compound  symmetry  theory  calculated smallest valence-to-conduction band gap at the same k-point [eV]
Ga<sub>2</sub>SnTe  I-42d  HISS+SOC  0.688